* SnGe (F-43m): HSE06 with spin-orbit coupling signed inversion gap at the HSE06 level (positive if normal, negative if inverted) -0.30 eV, bandgap calculated using HSE06 with SOC 0.00 eV, topological energy gap from the HSE06 hybrid functional 0.00 eV